Relaxed structures from a DFT study of these cases:
- an O vacancy with added S near the interface of amorphous HfO2 on amorphous In2O3
- an O vacancy near the interface of amorphous HfO2 on amorphous In2O3

They can include metastable forms and reference structures, such as a clean host or a free molecule. Learned potentials proposed many of the starting structures, and made any amorphous part.

A periodic cell (Hf40In52O157S, charge +6), relaxed in HSE06:
250
Lattice="11 0 0 0 11 0 0 0 26.2338" pbc="T T T"
O 10.867 9.484 0.05
Hf 5.572 5.446 0.317
O 9.508 7.172 0.347
Hf 7.708 8.108 0.292
O 5.743 9.413 0.344
O 10.986 4.506 0.469
O 3.867 6.381 0.495
In 9.815 0.213 0.633
O 1.039 0.844 0.554
In 1.786 5.631 0.588
O 7.723 0.812 0.754
O 2.734 3.643 0.973
O 2.693 9.719 1.078
In 4.104 8.259 1.296
In 5.71 0.296 1.436
In 0.783 2.845 1.401
O 3.793 1.27 1.631
O 6.542 7.031 1.613
O 8.608 9.275 1.78
O 9.931 1.895 1.943
In 10.744 8.307 1.922
In 7.966 2.73 2.023
O 5.628 4.486 2.042
O 1.531 7.217 2.048
In 2.101 0.158 2.434
O 6.142 1.942 2.699
In 4.24 3.043 2.73
O 8.448 4.586 2.9
O 1.117 4.726 2.933
O 0.233 10.14 3.118
In 6.785 5.755 3.235
O 1.369 1.932 3.304
O 4.16 7.614 3.305
In 7.436 9.167 3.432
O 5.617 10.193 3.356
In 10.252 5.244 3.586
In 2.393 6.438 3.766
O 10.162 7.357 3.771
In 10.332 1.41 3.966
O 8.303 1.952 4.158
O 3.56 4.534 4.218
O 7.285 7.407 4.459
In 6.357 0.972 4.619
O 2.659 10.622 4.554
O 4.34 2.06 4.709
In 1.691 3.553 4.657
In 4.158 9.153 4.707
O 10.54 3.393 4.872
O 7.836 10.374 5.033
In 0.829 9.595 5.061
O 6.457 4.904 5.164
O 2.256 8.031 5.329
In 8.347 3.514 5.53
O 9.241 5.404 5.645
O 1.364 5.542 5.601
In 9.21 7.434 5.641
O 10.67 0.417 5.754
In 4.842 3.76 5.861
In 3.206 0.931 6.168
In 6.185 6.692 6.18
O 6.697 2.452 6.263
O 5.11 10.919 6.298
O 1.811 2.517 6.498
O 4.775 8.167 6.452
O 10.456 8.875 6.537
In 8.981 10.443 6.704
In 10.852 4.752 6.899
In 2.539 6.7 6.994
O 4.464 5.544 7.145
O 7.698 7.831 7.104
In 0.284 1.502 7.547
O 9.673 3.044 7.513
O 4.254 2.508 7.579
O 1.861 10.879 7.662
In 5.983 1.297 7.808
In 5.69 9.36 7.882
O 10.273 6.413 8.069
O 7.402 10.607 8.091
O 1.636 4.948 8.186
O 7.377 5.146 8.51
O 10.095 10.997 8.507
In 0.379 9.199 8.587
In 2.868 3.453 8.749
O 1.786 7.653 8.702
In 8.451 6.977 8.854
In 5.442 5.613 9.046
O 4.693 10.887 9.084
O 5.893 7.671 9.203
In 8.508 3.479 9.275
O 1.385 2.121 9.437
O 6.966 1.945 9.512
In 2.635 0.29 9.595
In 0.638 6.005 9.684
O 9.565 8.585 9.751
In 8.52 0.016 9.969
O 4.182 4.439 10.064
O 10.124 4.567 10.136
O 1.404 9.867 10.477
O 9.308 1.959 10.75
In 5.598 0.942 10.826
O 7.678 6.784 11.02
O 6.708 10.099 10.957
In 0.207 3.011 11.065
O 3.612 1.266 11.177
O 7.227 4.365 11.246
In 5.85 8.204 11.228
O 3.989 7.179 11.349
O 1.629 4.692 11.462
O 0.632 7.116 11.508
In 2.297 8.403 11.593
In 9.983 8.408 11.776
In 3.624 5.198 11.964
S 7.802 5.563 11.985
O 9.118 10.325 11.992
O 6.719 1.336 12.488
In 8.245 2.75 12.501
O 0.966 1.739 12.665
O 10.155 3.753 12.9
In 3.019 2.109 12.957
In 0.164 5.545 13.021
O 6.716 5.941 13.001
In 10.618 0.166 13.143
O 4.391 3.602 13.052
In 7.287 10.479 13.202
O 6.176 8.644 13.26
O 3.197 9.01 13.334
O 9.595 7.144 13.402
O 0.308 9.228 13.389
O 9.277 1.577 13.981
O 1.459 4.077 14.236
O 4.026 5.941 14.162
O 7.153 3.524 14.251
In 7.742 7.353 14.314
O 3.723 0.979 14.51
Hf 0.111 2.656 14.656
Hf 4.393 8.005 14.69
In 2.352 10.398 14.691
O 0.727 6.551 14.816
O 8.706 9.23 14.794
Hf 5.257 4.077 14.852
O 0.617 0.549 15.002
Hf 10.704 8.312 15.133
O 6.993 0.346 15.159
Hf 2.37 5.472 15.527
Hf 7.951 2.226 15.603
O 9.647 3.64 15.645
O 6.152 7.701 15.603
O 1.44 8.945 15.822
O 4.133 9.695 15.79
O 3.526 3.766 15.892
Hf 4.951 0.544 16.181
O 8.602 6.377 16.17
O 5.866 2.5 16.251
O 3.303 7.192 16.272
O 9.25 0.931 16.573
O 0.889 2.381 16.588
O 5.832 5.163 16.587
Hf 8.213 10.222 16.581
O 10.181 9.55 16.957
Hf 9.246 4.725 17.251
O 1.713 4.999 17.32
Hf 6.841 6.914 17.272
O 6.259 10.564 17.428
Hf 0.146 0.669 17.46
O 3.603 1.027 17.54
O 8.002 3.155 17.474
Hf 2.223 8.339 17.611
Hf 2.523 3.075 17.653
O 7.969 8.478 17.704
O 0.44 7.383 17.978
Hf 6.213 3.851 18.052
O 1.454 10.222 18.149
O 7.6 5.438 18.468
O 4.374 3.292 18.552
O 10.54 4.43 18.7
O 8.431 10.46 18.818
O 1.549 1.663 18.934
Hf 9.947 8.62 18.92
O 5.93 7.647 19.037
O 10.143 1.474 19.061
O 3.468 9.124 19.052
O 2.848 6.672 19.177
Hf 6.588 9.645 19.17
Hf 1.049 5.777 19.315
Hf 2.97 0.141 19.401
O 2.127 3.946 19.591
O 8.823 7.327 19.917
O 5.058 10.745 19.932
Hf 0.223 2.904 20.123
O 6.006 4.427 20.123
O 10.415 9.926 20.342
Hf 3.89 7.721 20.445
Hf 8.952 0.58 20.479
Hf 4.083 3.548 20.543
Hf 7.098 6.325 20.45
O 0.312 7.483 20.501
O 7.2 1.769 20.621
O 3.645 1.62 20.838
O 0.256 4.89 21.113
O 7.227 10.155 21.089
O 1.928 10.674 21.191
O 9.598 2.435 21.348
O 8.486 5.057 21.262
O 5.426 6.977 21.428
Hf 5.677 0.722 21.63
Hf 0.776 9.092 21.766
O 1.111 2.446 21.933
Hf 7.439 3.449 21.851
O 3.237 4.769 21.864
Hf 9.875 6.498 21.907
O 2.663 8.046 21.931
O 5.373 2.788 22.191
O 7.808 7.445 22.154
O 9.3 0.104 22.439
O 9.966 8.483 22.684
O 4.245 10.868 22.746
Hf 2.497 1.043 22.788
O 6.373 4.917 22.941
Hf 8.055 9.534 22.943
Hf 1.334 4.407 22.951
O 0.728 6.454 23.032
Hf 10.239 1.754 23.308
O 6.769 0.331 23.519
O 8.191 2.806 23.543
Hf 6.336 6.888 23.464
Hf 4.403 4.396 23.568
O 2.994 2.823 23.731
O 6.141 8.889 23.656
O 0.827 0.559 23.792
O 1.103 8.999 23.846
O 4.454 6.453 23.903
O 10.801 3.622 23.977
O 9.38 6.198 23.983
Hf 2.521 7.279 23.987
O 2.485 5.184 24.43
Hf 4.977 10.295 24.583
Hf 10.425 7.856 24.759
O 3.14 0.477 24.86
O 3.448 8.916 24.919
O 8.548 8.981 24.857
O 9.364 1.122 25.037
Hf 7.428 1.746 25.121
In 9.454 4.627 25.343
O 5.037 3.866 25.415
O 6.861 6.546 25.393
Hf 1.728 10.169 25.512
O 5.49 1.088 25.631
O 1.204 7.219 25.573
In 3.597 2.255 25.871
O 7.872 3.53 26.198

A periodic cell (Hf40In52O157S, charge +5, net moment 1 μB), relaxed in HSE06:
250
Lattice="11 0 0 0 11 0 0 0 26.2338" pbc="T T T"
O 10.872 9.48 0.051
Hf 5.655 5.39 0.308
O 9.533 7.175 0.342
Hf 7.723 8.101 0.293
O 3.937 6.317 0.441
O 5.755 9.387 0.366
O 10.983 4.496 0.464
In 1.827 5.584 0.49
In 9.811 0.203 0.623
O 1.037 0.828 0.556
O 7.717 0.819 0.751
O 2.728 3.615 0.973
O 2.687 9.699 1.086
In 4.067 8.205 1.212
In 5.704 0.266 1.45
In 0.776 2.833 1.414
O 6.622 6.945 1.581
O 3.789 1.248 1.655
O 8.602 9.281 1.793
In 10.796 8.262 1.897
O 9.929 1.87 1.953
In 7.957 2.693 2.03
O 1.59 7.151 1.992
O 5.616 4.458 2.058
In 2.101 0.131 2.447
O 6.126 1.919 2.707
In 4.242 3.013 2.771
O 1.112 4.665 2.932
O 8.396 4.499 3.064
O 0.283 10.061 3.129
O 4.197 7.53 3.228
O 1.358 1.886 3.3
In 6.739 5.755 3.253
O 5.612 10.196 3.406
In 7.464 9.209 3.471
In 10.261 5.201 3.597
In 2.4 6.364 3.728
O 10.218 7.3 3.733
In 10.326 1.363 3.988
O 8.284 1.863 4.144
O 3.529 4.496 4.25
O 7.361 7.407 4.425
In 4.13 9.052 4.623
O 2.704 10.584 4.603
In 6.334 0.989 4.653
In 1.654 3.498 4.667
O 4.363 2.05 4.786
O 10.492 3.345 4.835
In 0.872 9.564 5.094
O 7.747 10.37 5.132
O 6.386 4.962 5.178
O 2.295 7.93 5.299
In 8.319 3.547 5.39
O 1.276 5.474 5.593
In 9.288 7.398 5.612
O 9.256 5.38 5.683
O 10.657 0.343 5.754
In 4.777 3.808 5.951
O 6.688 2.552 6.221
In 6.242 6.772 6.167
In 3.202 0.914 6.257
O 1.749 2.38 6.404
O 4.931 8.32 6.378
O 10.504 8.822 6.537
O 5.099 0.07 6.612
In 8.973 10.372 6.749
In 10.838 4.664 6.966
In 2.457 6.57 6.995
O 4.48 5.68 7.127
O 7.795 7.905 7.058
O 9.665 2.967 7.517
In 0.303 1.443 7.578
O 4.196 2.6 7.738
O 1.901 10.787 7.744
In 6.045 1.505 7.827
In 5.689 9.457 7.928
O 10.296 6.352 8.109
O 1.714 4.8 8.181
O 7.398 10.73 8.172
O 10.127 10.925 8.492
O 7.37 5.207 8.55
In 0.432 9.149 8.628
O 1.752 7.556 8.678
In 8.475 7.016 8.81
In 5.424 5.783 9.027
In 2.916 3.432 9.248
O 6.061 7.77 9.25
In 8.514 3.495 9.258
O 1.343 1.967 9.453
O 6.805 2.184 9.565
O 4.549 10.34 9.621
In 2.58 0.166 9.748
In 0.698 5.885 9.689
O 9.555 8.627 9.742
In 8.624 10.889 10.006
O 10.19 4.437 10.066
O 4.4 4.579 10.209
O 1.31 9.767 10.61
O 9.242 1.88 10.742
In 5.621 1.058 10.883
O 3.629 1.593 11.023
In 0.192 2.905 11.045
O 8.12 6.713 11.02
In 5.353 8.72 11.029
O 6.788 10.261 11.002
O 1.862 4.362 11.083
O 3.783 7.371 11.167
O 7.462 4.349 11.323
S 7.124 5.769 11.646
O 0.53 6.865 11.602
In 9.859 8.258 11.761
In 3.528 5.404 11.96
In 2.075 8.342 11.979
O 9.138 10.246 12.032
In 8.248 2.709 12.531
O 6.655 1.372 12.613
O 1.004 1.683 12.683
O 10.134 3.708 12.844
In 3.058 2.281 12.943
In 10.655 0.063 13.13
O 4.329 3.862 13.145
O 6.124 8.607 13.093
In 10.914 5.546 13.202
In 7.289 10.441 13.21
O 0.265 9.043 13.29
O 3.354 9.289 13.305
O 9.376 7.057 13.424
O 2.97 6.543 13.705
O 9.304 1.536 13.977
O 1.392 4.112 14.129
O 5.619 6.13 14.213
O 7.225 3.576 14.272
In 7.471 7.247 14.255
O 3.744 1.098 14.514
Hf 0.102 2.62 14.604
Hf 4.396 7.949 14.58
O 8.643 9.219 14.73
In 2.383 10.495 14.726
Hf 5.377 4.21 14.876
O 0.572 0.502 15.004
O 0.324 6.378 15.124
Hf 10.552 8.259 15.145
O 6.968 0.337 15.171
Hf 2.24 5.535 15.458
Hf 7.964 2.214 15.632
O 9.683 3.637 15.624
O 1.39 8.858 15.598
O 6.162 8.165 15.734
O 3.516 3.96 15.83
O 3.953 9.703 15.937
O 8.455 6.409 16.118
Hf 4.968 0.565 16.186
O 3.404 7.113 16.217
O 5.925 2.512 16.309
O 0.958 2.413 16.504
O 9.227 0.869 16.565
Hf 8.168 10.145 16.554
O 5.803 5.189 16.727
O 10.133 9.408 16.897
Hf 9.265 4.806 17.198
Hf 6.729 6.984 17.216
O 1.728 5.066 17.342
Hf 0.155 0.774 17.423
Hf 2.325 8.498 17.354
O 8.075 3.215 17.464
O 6.266 10.607 17.469
O 3.686 1.12 17.574
Hf 2.569 3.165 17.622
O 7.971 8.449 17.81
O 1.53 10.366 17.875
O 0.655 7.51 18.021
Hf 6.281 3.871 18.107
O 4.39 3.405 18.533
O 7.631 5.516 18.469
O 10.552 4.517 18.673
O 8.485 10.466 18.807
O 1.534 1.705 18.88
Hf 10.001 8.621 18.909
O 10.13 1.546 19.038
O 3.306 9.104 19.035
O 5.897 7.701 19.055
Hf 6.633 9.657 19.177
Hf 1.159 5.837 19.299
Hf 2.964 0.163 19.35
O 3.058 6.433 19.434
O 2.125 3.93 19.583
O 8.928 7.315 19.96
O 5.01 10.627 19.974
Hf 0.22 2.968 20.093
O 6.061 4.424 20.162
O 10.49 9.96 20.287
Hf 7.149 6.344 20.409
Hf 3.952 7.77 20.444
Hf 8.973 0.605 20.454
Hf 4.085 3.593 20.522
O 0.376 7.506 20.51
O 7.198 1.776 20.598
O 3.693 1.641 20.768
O 0.275 4.918 21.106
O 7.25 10.187 21.086
O 1.945 10.719 21.16
O 9.596 2.463 21.344
O 8.487 5.078 21.288
O 5.474 6.95 21.421
Hf 5.669 0.725 21.603
Hf 0.825 9.112 21.749
Hf 7.436 3.462 21.85
O 1.114 2.466 21.914
O 3.221 4.72 21.907
Hf 9.911 6.521 21.872
O 2.713 8.097 21.956
O 7.83 7.479 22.146
O 5.371 2.791 22.19
O 9.321 0.112 22.412
O 10.002 8.505 22.667
Hf 2.489 1.066 22.778
O 4.246 10.902 22.752
Hf 1.339 4.418 22.945
Hf 8.078 9.538 22.936
O 6.389 4.893 23.001
O 0.757 6.47 23.03
Hf 10.235 1.769 23.295
Hf 6.342 6.888 23.429
O 6.772 0.348 23.517
O 8.196 2.815 23.551
Hf 4.416 4.379 23.575
O 6.153 8.898 23.648
O 0.828 0.578 23.78
O 2.993 2.812 23.759
O 1.13 9.02 23.84
O 4.454 6.445 23.856
O 10.806 3.624 23.976
O 9.409 6.209 23.972
Hf 2.544 7.29 23.963
O 2.481 5.185 24.456
Hf 4.986 10.3 24.571
Hf 10.447 7.86 24.739
O 3.139 0.462 24.866
O 3.476 8.901 24.947
O 8.568 8.986 24.851
O 9.354 1.126 25.032
Hf 7.418 1.751 25.113
In 9.454 4.632 25.327
O 5.056 3.82 25.415
O 6.874 6.559 25.364
Hf 1.734 10.163 25.517
O 5.491 1.064 25.646
O 1.228 7.243 25.564
In 3.596 2.236 25.881
O 7.851 3.565 26.221

A periodic cell (Hf40In52O157S, charge +4), relaxed in HSE06:
250
Lattice="11 0 0 0 11 0 0 0 26.2338" pbc="T T T"
O 10.871 9.482 0.05
Hf 5.62 5.418 0.328
O 9.53 7.17 0.343
Hf 7.724 8.095 0.294
O 0.007 4.49 0.437
O 5.76 9.403 0.352
In 1.817 5.604 0.528
O 3.909 6.348 0.475
In 9.825 0.213 0.639
O 1.038 0.843 0.565
O 7.732 0.814 0.761
O 2.741 3.625 1
O 2.69 9.709 1.087
In 4.096 8.239 1.247
In 5.721 0.281 1.45
In 0.778 2.852 1.429
O 6.577 6.998 1.604
O 3.8 1.254 1.65
O 8.608 9.268 1.792
In 10.77 8.281 1.913
O 9.919 1.892 1.963
In 7.954 2.743 2.038
O 1.555 7.175 2.012
O 5.635 4.479 2.072
In 2.097 0.152 2.444
O 6.14 1.93 2.707
In 4.241 3.041 2.755
O 8.444 4.62 2.852
O 1.092 4.698 2.932
O 0.27 10.089 3.111
O 1.357 1.918 3.314
In 6.779 5.771 3.268
O 4.169 7.594 3.255
O 5.631 10.2 3.384
In 7.464 9.194 3.468
In 10.235 5.231 3.611
In 2.391 6.42 3.747
O 10.192 7.343 3.768
In 10.308 1.437 3.995
O 8.277 1.998 4.184
O 3.538 4.557 4.241
O 7.317 7.421 4.471
O 2.688 10.617 4.571
In 6.343 1.008 4.661
O 4.335 2.1 4.735
In 1.669 3.556 4.665
In 4.16 9.116 4.664
O 10.514 3.402 4.872
In 0.853 9.598 5.071
O 7.843 10.423 5.059
O 6.433 4.943 5.192
O 2.287 8.002 5.305
In 8.339 3.517 5.609
O 1.304 5.54 5.601
In 9.258 7.443 5.647
O 10.673 0.412 5.742
O 9.223 5.415 5.661
In 4.808 3.815 5.917
In 3.204 0.943 6.201
In 6.235 6.718 6.248
O 6.653 2.506 6.291
O 5.137 0.018 6.367
O 1.772 2.476 6.44
O 4.87 8.252 6.412
O 10.488 8.887 6.532
In 8.99 10.439 6.736
In 10.826 4.754 6.952
In 2.511 6.663 6.989
O 7.745 7.952 7.078
O 4.476 5.635 7.197
In 0.296 1.518 7.55
O 9.605 3.054 7.49
O 4.183 2.579 7.617
O 1.895 10.885 7.702
In 5.944 1.401 7.877
In 5.712 9.466 7.864
O 10.248 6.43 8.088
O 7.421 10.726 8.149
O 1.654 4.912 8.176
O 10.132 0.035 8.481
O 7.331 5.264 8.486
O 1.74 7.633 8.646
In 0.445 9.252 8.628
In 8.444 7.09 8.839
In 2.888 3.484 8.944
In 5.431 5.755 9.158
O 5.962 7.81 9.217
O 4.694 10.939 9.161
In 8.452 3.552 9.305
O 1.383 2.101 9.437
O 6.79 2.213 9.547
In 2.655 0.311 9.683
In 0.649 5.988 9.681
O 9.558 8.752 9.706
O 10.207 4.452 10
In 8.596 10.932 9.996
O 4.179 4.554 10.154
O 1.436 9.876 10.518
O 9.241 1.912 10.747
In 5.603 1.117 10.907
O 8.142 6.857 10.971
O 6.638 10.225 11.007
In 0.174 2.941 11.056
In 5.52 8.49 11.148
O 3.601 1.494 11.198
O 3.789 7.366 11.17
O 7.549 4.404 11.301
O 1.591 4.649 11.395
O 0.514 7.069 11.5
S 7.105 5.856 11.641
In 9.77 8.266 11.75
In 2.095 8.451 11.901
In 3.498 5.391 11.987
O 9.076 10.262 12.005
In 8.247 2.799 12.547
O 6.717 1.375 12.593
O 0.949 1.673 12.669
O 10.161 3.739 12.89
In 2.997 2.291 13.049
In 0.15 5.528 13.015
In 10.594 0.076 13.142
O 4.341 3.839 13.143
O 6.18 8.525 13.141
In 7.267 10.428 13.21
O 0.276 9.102 13.253
O 3.377 9.242 13.32
O 9.479 7.027 13.43
O 2.998 6.498 13.745
O 9.277 1.544 13.982
O 1.505 3.979 14.164
In 7.508 7.053 14.17
O 7.224 3.553 14.325
O 5.586 6.082 14.287
O 3.723 1.059 14.566
Hf 0.092 2.616 14.608
Hf 4.409 7.903 14.618
O 8.669 9.203 14.671
In 2.361 10.449 14.709
Hf 5.367 4.158 14.896
O 0.569 0.504 15.013
O 0.394 6.311 15.02
Hf 10.553 8.192 15.058
O 6.944 0.283 15.167
Hf 2.259 5.489 15.472
Hf 7.961 2.151 15.649
O 1.387 8.804 15.568
O 9.674 3.573 15.67
O 6.216 8.139 15.718
O 3.535 3.901 15.87
O 3.932 9.656 15.96
O 8.44 6.329 16.101
Hf 4.959 0.518 16.206
O 5.924 2.449 16.337
O 3.421 7.071 16.254
O 0.952 2.402 16.531
Hf 8.164 10.037 16.512
O 9.215 0.776 16.561
O 5.795 5.128 16.758
O 10.103 9.262 16.851
Hf 9.252 4.749 17.224
Hf 6.723 6.929 17.184
Hf 2.314 8.482 17.33
Hf 0.15 0.764 17.41
O 1.743 5.033 17.361
O 8.072 3.148 17.496
O 6.271 10.547 17.471
O 3.686 1.069 17.606
Hf 2.572 3.126 17.64
O 7.96 8.381 17.825
O 1.499 10.339 17.859
O 0.68 7.465 18.036
Hf 6.283 3.816 18.13
O 7.632 5.471 18.476
O 4.394 3.352 18.559
O 10.559 4.482 18.688
O 8.509 10.395 18.803
O 1.53 1.663 18.9
Hf 10.002 8.579 18.892
O 10.119 1.524 19.029
O 3.258 9.058 19.047
O 5.888 7.654 19.052
Hf 6.644 9.603 19.168
Hf 1.177 5.805 19.312
Hf 2.951 0.12 19.361
O 3.083 6.36 19.497
O 2.126 3.887 19.601
O 8.942 7.273 19.963
O 5 10.548 19.988
Hf 0.219 2.936 20.098
O 6.06 4.394 20.179
O 10.502 9.921 20.277
Hf 8.978 0.562 20.443
Hf 7.15 6.315 20.403
Hf 4.083 3.56 20.54
O 0.386 7.466 20.521
Hf 3.964 7.742 20.45
O 7.195 1.741 20.589
O 3.703 1.599 20.769
O 0.277 4.888 21.12
O 7.257 10.158 21.078
O 1.94 10.695 21.18
O 9.598 2.426 21.338
O 8.481 5.049 21.299
O 5.483 6.918 21.436
Hf 5.668 0.682 21.595
Hf 0.827 9.078 21.747
Hf 7.429 3.428 21.849
O 1.116 2.438 21.929
O 3.222 4.686 21.929
Hf 9.913 6.493 21.873
O 2.725 8.07 21.967
O 7.834 7.458 22.142
O 5.37 2.756 22.197
O 9.331 0.081 22.404
O 10.004 8.48 22.667
Hf 2.493 1.042 22.792
O 4.247 10.88 22.759
Hf 8.077 9.514 22.933
Hf 1.34 4.399 22.959
O 6.393 4.856 23.025
O 0.754 6.449 23.044
Hf 10.239 1.743 23.29
Hf 6.36 6.856 23.436
O 6.776 0.309 23.51
O 8.201 2.767 23.535
Hf 4.417 4.36 23.595
O 6.153 8.866 23.653
O 0.836 0.56 23.801
O 2.994 2.792 23.781
O 1.132 9.002 23.84
O 4.469 6.425 23.883
O 10.795 3.603 23.972
O 9.399 6.196 23.977
Hf 2.552 7.273 23.974
O 2.484 5.174 24.465
Hf 4.996 10.283 24.578
Hf 10.448 7.847 24.74
O 8.567 8.969 24.848
O 3.149 0.447 24.878
O 3.476 8.89 24.946
O 9.367 1.093 25.029
Hf 7.436 1.726 25.117
In 9.457 4.621 25.33
O 6.876 6.542 25.386
O 5.035 3.835 25.451
Hf 1.736 10.148 25.518
O 5.502 1.064 25.637
O 1.228 7.24 25.57
In 3.592 2.228 25.894
O 7.868 3.528 26.19

A periodic cell (Hf40In52O157S, charge +3, net moment 1 μB), relaxed in HSE06:
250
Lattice="11 0 0 0 11 0 0 0 26.2338" pbc="T T T"
O 10.904 9.48 0.034
Hf 5.362 5.477 0.137
O 9.526 7.184 0.32
Hf 7.75 8.174 0.257
O 5.808 9.481 0.278
O 10.966 4.537 0.447
O 1.1 0.848 0.531
In 9.82 0.188 0.624
O 3.775 6.505 0.605
In 1.72 5.708 0.727
O 7.728 0.838 0.751
O 2.727 3.686 0.974
O 2.783 9.718 1.11
In 0.785 2.855 1.338
In 5.724 0.365 1.385
In 4.294 8.34 1.414
O 3.808 1.316 1.607
O 8.679 9.37 1.734
O 6.569 7.466 1.849
O 9.941 1.918 1.873
O 5.584 4.662 1.934
In 10.688 8.372 1.942
In 7.986 2.788 1.963
O 1.444 7.305 2.139
In 2.128 0.183 2.422
O 6.139 2.055 2.637
In 4.249 3.13 2.672
O 8.427 4.693 2.756
O 1.102 4.812 2.906
O 0.217 10.224 3.095
In 6.755 5.83 3.184
O 1.377 1.983 3.25
In 7.36 9.081 3.321
O 5.587 10.227 3.262
O 4.16 7.647 3.401
In 10.21 5.298 3.557
In 2.373 6.512 3.802
O 10.036 7.404 3.758
In 10.335 1.431 3.895
O 8.306 2.011 4.094
O 3.561 4.545 4.191
In 6.371 0.976 4.532
O 7.221 7.41 4.532
O 2.63 10.662 4.523
In 1.671 3.6 4.616
O 4.363 2.049 4.656
O 10.528 3.426 4.787
In 4.149 9.213 4.777
O 7.834 10.37 4.898
In 0.791 9.642 5.044
O 6.472 4.87 5.115
O 2.209 8.1 5.326
In 8.365 3.506 5.554
O 9.245 5.421 5.611
O 1.385 5.58 5.595
O 10.656 0.47 5.695
In 9.129 7.458 5.672
In 4.861 3.726 5.823
In 3.201 0.952 6.141
O 6.714 2.382 6.229
In 6.142 6.631 6.213
O 5.054 10.819 6.206
O 1.816 2.556 6.45
O 4.66 8.073 6.494
O 10.397 8.912 6.486
In 8.951 10.492 6.614
In 10.842 4.831 6.903
In 2.61 6.757 6.976
O 4.486 5.454 7.155
O 7.618 7.787 7.15
In 0.285 1.542 7.498
O 4.263 2.464 7.531
O 9.668 3.098 7.464
O 1.851 10.914 7.623
In 5.996 1.242 7.788
In 5.646 9.307 7.883
O 7.364 10.543 7.977
O 10.168 6.412 8.116
O 1.635 4.971 8.159
O 10.052 0.096 8.4
O 7.407 5.131 8.561
O 1.721 7.672 8.589
In 0.396 9.281 8.58
In 2.886 3.475 8.685
In 8.381 7.073 8.969
O 4.68 10.917 9.015
In 5.471 5.561 9.101
O 5.751 7.629 9.165
In 8.541 3.46 9.317
O 1.429 2.119 9.378
O 7.04 1.815 9.479
In 2.672 0.31 9.593
In 0.627 6.046 9.632
O 9.615 8.777 9.651
In 8.532 10.901 9.922
O 4.155 4.397 10.055
O 10.24 4.479 10.133
O 1.489 9.872 10.423
O 9.38 1.921 10.744
In 5.607 0.924 10.842
O 6.657 10.089 10.825
In 0.276 2.913 11.022
O 7.848 7.341 11.032
O 3.618 1.312 11.211
O 7.223 3.901 11.171
In 5.818 8.192 11.184
O 3.851 7.245 11.338
O 0.541 7.116 11.418
O 1.693 4.624 11.492
S 6.947 5.382 11.689
In 9.684 8.261 11.738
In 2.139 8.472 11.787
In 3.686 5.263 11.965
O 9.05 10.3 11.953
O 6.694 1.204 12.55
In 8.249 2.555 12.456
O 0.878 1.793 12.733
In 0.369 5.54 12.925
In 3.002 2.215 13.01
O 4.454 3.67 13.106
O 9.914 4.026 13.108
O 5.89 8.714 13.186
O 0.273 9.09 13.242
In 7.236 10.299 13.222
O 9.626 6.941 13.41
In 10.386 10.955 13.401
O 3.17 8.99 13.483
O 9.274 1.618 14.026
In 8.383 5.399 13.985
O 3.936 6.032 14.128
O 1.514 4.03 14.222
O 7.272 3.554 14.273
O 3.651 0.991 14.531
Hf 0.107 2.684 14.636
O 8.853 9.492 14.563
O 6.506 6.057 14.7
Hf 4.601 8.06 14.697
In 2.291 10.395 14.726
O 0.769 6.47 14.787
Hf 5.323 4.3 14.878
Hf 10.537 8.139 15.025
O 0.558 0.567 15.072
O 6.911 0.329 15.159
Hf 2.412 5.528 15.557
Hf 7.938 2.113 15.696
O 9.629 3.571 15.749
O 1.255 8.897 15.711
O 6.286 8.459 15.81
O 3.55 3.833 15.902
O 3.934 9.724 15.965
O 8.918 6.238 16.083
Hf 4.921 0.568 16.182
O 5.891 2.568 16.238
O 3.376 7.198 16.309
Hf 8.062 9.964 16.468
O 9.176 0.729 16.579
O 0.896 2.46 16.574
Hf 6.992 6.79 16.627
O 5.612 5.258 16.828
O 9.952 9.083 16.825
Hf 0.127 0.784 17.408
Hf 9.297 4.643 17.402
O 1.784 5.044 17.4
Hf 2.26 8.496 17.409
O 6.263 10.688 17.477
O 3.619 1.081 17.579
O 8.004 3.107 17.569
Hf 2.567 3.099 17.656
O 7.789 8.291 17.813
O 1.441 10.351 17.928
Hf 6.214 3.889 18.087
O 0.679 7.446 18.137
O 7.612 5.528 18.334
O 4.391 3.295 18.576
O 10.627 4.419 18.796
Hf 9.916 8.557 18.848
O 8.511 10.303 18.782
O 1.511 1.656 18.918
O 10.103 1.51 19.03
Hf 6.575 9.622 19.125
O 3.192 9.008 19.181
Hf 2.925 0.102 19.389
Hf 1.223 5.791 19.397
O 5.826 7.776 19.404
O 2.138 3.855 19.638
O 3.146 6.264 19.6
O 9.033 7.145 19.917
O 4.971 10.665 19.912
Hf 0.246 2.886 20.149
O 6.071 4.421 20.13
Hf 7.109 6.357 20.312
O 10.481 9.84 20.277
Hf 8.96 0.523 20.418
Hf 4.072 3.573 20.539
O 7.207 1.727 20.586
Hf 4.024 7.643 20.563
O 0.48 7.371 20.663
O 3.644 1.615 20.81
O 7.212 10.162 21.039
O 0.297 4.852 21.189
O 1.926 10.668 21.202
O 9.598 2.4 21.329
O 8.432 5.058 21.291
Hf 5.645 0.692 21.55
O 5.467 6.656 21.619
Hf 7.45 3.409 21.831
Hf 0.836 9.034 21.768
Hf 9.892 6.468 21.864
O 1.093 2.401 21.991
O 3.204 4.665 21.959
O 7.815 7.505 22.029
O 2.759 7.973 22.094
O 5.371 2.77 22.15
O 9.325 0.051 22.368
O 10.006 8.453 22.669
O 4.263 10.832 22.718
Hf 2.499 0.999 22.804
Hf 8.052 9.495 22.894
Hf 1.318 4.379 23.024
O 6.478 4.716 23.195
O 0.576 6.367 23.25
Hf 10.244 1.696 23.277
O 6.775 0.235 23.481
O 8.223 2.668 23.48
Hf 6.58 6.718 23.489
Hf 4.439 4.325 23.57
O 6.193 8.744 23.69
O 0.838 0.498 23.799
O 2.984 2.765 23.797
O 9.116 6.222 23.948
O 1.15 8.937 23.863
O 10.765 3.566 24.016
Hf 2.622 7.245 24.075
O 4.666 6.307 24.201
O 2.539 5.177 24.433
Hf 5.039 10.241 24.539
Hf 10.466 7.808 24.723
O 3.167 0.395 24.845
O 8.6 8.99 24.819
O 3.517 8.867 24.941
O 9.369 1.021 25.005
Hf 7.451 1.692 25.081
In 9.425 4.647 25.31
O 4.965 3.776 25.455
Hf 1.781 10.089 25.536
O 5.504 1.069 25.565
O 6.882 6.539 25.581
O 1.252 7.25 25.624
In 3.535 2.197 25.867
O 7.91 3.467 26.12
